Simulation summary

thermal ALD of Ir on Ir(111) from Ir(CH2CHCH2)3, then CH3CH2OH, doses: 10 Pa for 2 s then 100 Pa for 10 s, with 5 s purges | a mean-field microkinetic model on optB88-vdW//rev-vdW-DF2 (worse than guessing on published processes) (remark: this model missed its lab check; the precursor already loosens a ligand as it lands; the model has no sink for the precursor's carbon, so any that stays limits growth; no growth of Ir, with solid C favoured; that may be false, as this functional puts deposition too far uphill; not yet steady) | net areal density of Ir atoms added per cycle at 100 °C 0.00 atoms/nm²